First-principles data

W5TaTi2 [C2/m, no. 12] by PBEsol => formation energy per atom -0.05 eV atom⁻¹
Pb4S3Se [I4/mmm, no. 139] by LDA => calculated band-gap energy 0.19 eV
CuHfGe [P-6m2, no. 187], at the lattice parameters of HfCuSn by optB88-vdW => density of states N(E) averaged over approximately EF ± 0.2 eV 0.446 states/eV per atom
ZrSSe [P3m1, no. 156], pressure: 1.5 GPa by HSE06+D3(BJ) => calculated minimum direct band gap 1.974 eV